- Sr3CaCu2Sb2 (space group P-4m2, no. 115): SevenNet-l3i5+D3(BJ) (machine-learned potential) bulk modulus B 42 GPa
- Ru3Ge (space group P63/mmc, no. 194): PBEsol bulk modulus B 279 GPa
- ScCoPtGa (space group F-43m, no. 216): PET-OMat-S (machine-learned potential) bulk modulus B 150 GPa
- TaRhNi4 (space group F-43m, no. 216): MACE-MPA-0 (machine-learned potential) bulk modulus B 255 GPa
- Y5P4Sb (space group R-3m, no. 166): PET-OMat-S (machine-learned potential) bulk modulus B 77 GPa
- La6GaSn2 (space group P-62m, no. 189): PBEsol bulk modulus B 51 GPa
- Al2SSe2 (space group Cm, no. 8): r²SCAN bulk modulus B 33 GPa
- VPd3Cu2 (space group P4/mmm, no. 123): PET-MAD-S 1.6 (machine-learned potential) bulk modulus B 153 GPa
- Ni9HfTi8 (space group P31m, no. 157): MACE-MPA-0 (machine-learned potential) bulk modulus B 135 GPa
- KNaCu2S2 (space group Imm2, no. 44): PET-MAD-S 1.6+D3(BJ) (machine-learned potential) bulk modulus B 48 GPa
- BaY2O4 (space group Fd-3m): WC bulk modulus B 112 GPa
- Nb2WRh3Al6 (space group Cmmm, no. 65): PET-OMat-S (machine-learned potential) bulk modulus B 167 GPa
- Co8Al (space group I4/mmm, no. 139): PET-OMat-S (machine-learned potential) bulk modulus B 165 GPa
- Ca2PdIn8 (space group P4/mmm, no. 123): HSE06 bulk modulus B 47 GPa
- Rh2Ir3Pt3 (space group C222): HSE06 bulk modulus B 329 GPa
- RhCo3Ni2 (space group P3m1, no. 156): SevenNet-l3i5 (machine-learned potential) bulk modulus B 217 GPa